DFT results

Calculations on CsLaO2 (space group R-3m) with r2SCAN yield a computed Eg of 2.96 eV.
Calculations on PbSnZnSe3 (space group I4mm) with r2SCAN+SOC yield a computed Eg of 0.00 eV.